Computed values

| crystal | space group | system | method | wavenumber of the lowest-lying optical phonon at the Brillouin zone centre (negative if imaginary) [1/cm] |
|---|---|---|---|---|
| InSnSb | F-43m | on the lattice of AgSnSb | PBEsol+D3 | 122.1 |
| CaLaPt2Zn2 | P-3m1 | on the lattice of SrLaPt2Zn2 | DFT-PBEsol | 50.63 |